Calculated properties

rev-vdW-DF2 gives Mo₃ReS₈ (space group Pmm2) (-2% equibiaxial strain in (010)) a density of states within about 0.4 eV of the Fermi level of 0.232 states/eV per atom, an energy relative to the unstrained cell of 10.73 meV/atom and a mean in-plane stress, positive in tension of -4.885 GPa. PBE predicts that NbMo3S8 (space group Imm2) (remark: doubtful) has a density of states within about 0.4 eV of the Fermi level of 0.237 states/eV per atom. PBE gives tetragonal Hf$_5$TiN$_6$ (space group P4/mmm, #123) (-2% uniaxial strain along [100]) a density of states within about 0.4 eV of the Fermi level of 0.329 states/eV per atom. PBEsol predicts that monoclinic Hf$_3$CN$_2$ (space group P2$_1$/m, #11) (+1% biaxial strain in the (001) plane) has a density of states within about 0.4 eV of the Fermi level of 0.253 states/eV per atom, an energy relative to the unstrained cell of 3.807 meV/atom and a mean in-plane stress, positive in tension of 5.364 GPa.